pyrite PtN2, -0.8% biaxial strain in the (001) plane by r2SCAN => average volume per atom 9.2 Å³/atom
Ir2 Mn1 Sn1 (space group Fm-3m, no. 225) by r2SCAN => magnetization M 1.25 Bohr magnetons per atom